First-principles data

the gas-phase ion-pair formation e⁻ + GeCl2Br → GeClBr⁺ + Cl⁻ + e⁻ by ωB97M-V//ωB97X-D3(BJ) (remark: not checked against measurements) → thermochemical threshold energy at 0 K 8.23 eV
dissociative electron attachment to gas-phase InOBr yielding InBr⁻ + O by PBE0-D3(BJ)//ωB97X-D3(BJ) (remark: not checked against measurements) → thermochemical threshold energy at 0 K 1.52 eV
dissociative electron attachment to gas-phase AlF(NH$_2$)$_2$ yielding Al(NH$_2$)$_2$⁻ + F by CCSD(T)//ωB97X-D3(BJ) (remark: not checked against measurements) → thermochemical threshold energy at 0 K 5.83 eV
gas-phase dissociative ionization e⁻ + IrMe(CO)2 → IrMe(CO)⁺ + CO + 2 e⁻ by PBE0-D3(BJ)//ωB97X-D3(BJ) (remark: not checked against measurements) → thermochemical threshold energy at 0 K 10.12 eV
H-atom loss on electron ionization of gaseous C$_2$F$_5$CH$_2$OH (products: CF$_3$CF$_2$CHOH⁺ + H + 2 e⁻), parent molecule: 2,2,3,3,3-pentafluoro-1-propanol by B2GP-PLYP-D3(BJ)//ωB97X-D3(BJ) (remark: this method's mean absolute error is over its lab check's limit) → thermochemical threshold energy at 0 K 12.12 eV
dissociative electron attachment to gas-phase CH$_2$FCF$_3$ yielding CF$_3$CHF⁻ + H, parent molecule: 1,1,1,2-tetrafluoroethane by PBE0-D3(BJ)//ωB97X-D3(BJ) (remark: not checked against measurements) → thermochemical threshold energy at 0 K 2.85 eV
the gas-phase ion-pair formation e⁻ + HfMe → Hf⁺ + CH3⁻ + e⁻ by B2GP-PLYP-D3(BJ)//ωB97X-D3(BJ) (remark: not checked against measurements; an atom's spin-orbit lowering may be too small) → thermochemical threshold energy at 0 K 9.47 eV
gas-phase dissociative electron attachment e⁻ + SiCl2(NCMe) → SiCl(NCMe) + Cl⁻, NCMe: acetonitrile by PBE0-D3(BJ)//ωB97X-D3(BJ) (remark: not checked against measurements) → thermochemical threshold energy at 0 K 0.43 eV